Calculated properties

formula & space group & case & method & remark & result \\
\hline
alpha-magnesium sesquicarbide & - & - & GGA-PBEsol & - & elastic Debye temperature 641.7 K \\
ZrHfCd2N4 & P2/m & - & GGA-PBEsol & doubtful & hole mass (harmonic mean over directions) 0.595 m_e \\
BaCdSbF & P4/nmm & - & HSE06@PBE & - & theoretical band gap 0.8 eV \\
InAl5P2As4 & P3m1 & -1.5% biaxial strain in the (0001) plane & r²SCAN & - & electron effective mass 0.33 m_e \\
Y4SiO8 & C2/m & P = 3 GPa & r²SCAN & - & lattice constant a 13.61 Å; lattice constant b 3.308 Å; lattice constant c 9.772 Å; density 4.879 g/cm³; mean distance to the nearest neighbour 2.017 Å; shortest distance from Y to its first shell of neighbours 2.115 Å \\
SnS3 & P4/nmm & - & r²SCAN & - & density 4.060 g/cm³; mean distance to the nearest neighbour 2.586 Å; lattice constant a 3.621 Å; lattice constant c 13.41 Å; mean distance from the S site to its 6 nearest neighbours 2.864 Å \\
Ga4ScYLa2 & P4/mmm & - & PET-OMAD-S (machine-learned potential) & - & shear modulus (Hill average) 21.84 GPa; Young's modulus (Hill average) 58.83 GPa; elastic constant C11 109.0 GPa; elastic constant C12 19.14 GPa; elastic constant C13 60.75 GPa; elastic constant C33 81.60 GPa \\
Pd3Sc2Y & P4/mmm & - & r²SCAN & - & lattice constant a 3.343 Å; lattice constant c 10.22 Å; density 7.236 g/cm³; mean distance to the nearest neighbour 2.869 Å; shortest distance from Pd to its first shell of neighbours 2.820 Å; longest distance from Pd to its first shell of neighbours 3.343 Å \\
CFN & Imm2 & at 2 GPa & HSE06+D3 & - & volume 14 Å³/atom \\
ZrTaSe2 & P6_3/mmc & - & HSE & - & elastic constant C33 326.0 GPa; elastic constant C44 4.98 GPa; Poisson's ratio (Hill average) 0.358 \\
Ga2AsSb & R3m & +2% biaxial strain in the (10-10) plane, other dimensions held & GGA-PBEsol & - & density of states within about 0.2 eV of the Fermi level 0.037 states/eV per atom; energy relative to the unstrained cell 8.155 meV/atom; mean in-plane stress, positive in tension 2.595 GPa \\
NbWMo & C2/m & at 16 GPa & r²SCAN & - & volume 16 Å³/atom \\
Cu3Fe & I4/mmm & - & r²SCAN & - & magnetic moment 0.8 μB/atom \\
Bi2SbGaS6 & R3m & P = 3 GPa & r2SCAN+D3(BJ) & - & hole mass (harmonic mean over directions) 0.399 m_e \\
V4W2NbTa2 & C2/m & - & MS0 & - & density of states within about 0.2 eV of the Fermi level 1.298 states/eV per atom \\
Na2AuBi & Cmcm & - & WC & - & theoretical smallest direct gap 0.390 eV \\
Sn4H6Cl10Ge4 & P-1 & - & RS-DDH & - & theoretical smallest direct gap 4.768 eV \\
ordered In0.5Ga0.5As & Pmm2 & - & PBEsol+D3 & - & formation energy 0.0 eV/atom \\
MnBa2Se4 & I4/mmm & - & BEEF-vdW & not the ground state; doubtful: it includes the strain energy of another functional's geometry & formation energy -1.3 eV/atom \\
Ir2MgO6 & Cmmm & - & MACE-MPA-0 (machine-learned potential) & - & shear modulus (Hill average) 64.73 GPa; Young's modulus (Hill average) 172.8 GPa; energy relative to the P42/mnm order 17.38 meV/atom; Poisson's ratio (Hill average) 0.334; longitudinal speed of sound in a polycrystal 5.570 km/s; transverse speed of sound in a polycrystal 2.779 km/s \\
C2HgN2Se2 & P2_1/c & - & HSE06+D3(BJ) & - & formation energy 0.4 eV/atom \\
IFCl2 & P-1 & - & rVV10 & without LO-TO splitting & highest zone-center phonon 480 cm-1 \\
Ca4SbBr5 & C2/m & ε = +3% along [010], all other strain components zero & HSE & - & theoretical smallest direct gap 2.438 eV; energy relative to the unstrained cell 4.248 meV/atom; uniaxial stress, positive in tension 1.284 GPa \\
NiPt2Co3 & P3m1 & - & HSE & - & density of states within about 0.2 eV of the Fermi level 0.316 states/eV per atom; spin polarisation near the Fermi level -15.21 %; largest spin moment on one atom 2.294 μB \\
SnCd2Pb2S5 & I4mm & - & GGA-PBEsol & - & theoretical band gap 0.0 eV \\
YSc2Al2N5 & R3m & - & r²SCAN & - & volume 11 Å³/atom \\
Nb2Co2GaSb & I-42d & - & HSE & - & lattice constant a 5.777 Å; lattice constant c 11.53 Å; density 8.546 g/cm³; mean distance to the nearest neighbour 2.468 Å \\
Ni5O8 & F-43m & - & r²SCAN & doubtful & magnetic moment 0.0 μB/atom \\
C2N2S3 & Pnma & P = 4 GPa & rVV10 & doubtful & electron effective mass 0.68 m_e \\
SnPb3Se4 & C2/m & P = 2 GPa & PBE0 & - & theoretical smallest direct gap 0.798 eV \\
Pb2HgSn3S6 & C2/m & - & PET-MAD-S 1.6 (machine-learned potential) & - & volume 26 Å³/atom \\
Li3Ag5 & P4/mmm & - & HSE & - & density of states within about 0.2 eV of the Fermi level 0.282 states/eV per atom \\